Computed values

Q: What does HSE give for a nearest-neighbor Mg_Hf–H_i pair in HfO2 (Pca21) (charge 0, spin 1/2, about C1 symmetry, nucleus: O with 3 Hf at 2.05 to 2.15 Å, 2.76 Å from the atom with the most spin) (remark: this charge is never the stable one; the electron may be partly the host's own)?
A: The isotropic ¹⁷O hyperfine coupling a is -5.63 MHz, the axial ¹⁷O hyperfine coupling b (A∥ = a + 2b) is -4.45 MHz, the quadrupole coupling eQVzz/h of ¹⁷O is 2.32 MHz, the field-gradient asymmetry η is 0.68, the net spin on the atom (in its Voronoi cell) is 0.023 electrons and the net s spin on the atom (in its PAW sphere) is 0.001 electrons.